First-principles data

Al₂O₃ (amorphous, 7.2 surface OH per nm²), surface Al atom (bonded to 5 O, and to F of the adsorbate; 2.0 Å below the adsorbate-free surface's top heavy atom) beside intact adsorbed CH3F, θ = 0.90 nm⁻² / HSE06 ΔSCF on r2SCAN+rVV10 geometries (remark: its lab check passed, but had no case like this; one small patch, and a learned potential made the glass; the surface is metastable, as it has a lower form) / core-level Al 2p3/2 binding-energy shift (relative to the substrate's own line): 0.92 eV
adsorbed F atom on CoSi(100) with mixed Co–Si termination / r2SCAN+rVV10//rev-vdW-DF2 (remark: the same calculation in rev-vdW-DF2 missed its lab check on binding energies; the slab's lower magnetic state isn't used) / harmonic free energy of adsorption at 10 Pa (200 °C): -3.93 eV / harmonic free energy of adsorption at 10 Pa (300 °C): -3.72 eV / harmonic free energy of adsorption at 10 Pa (400 °C): -3.52 eV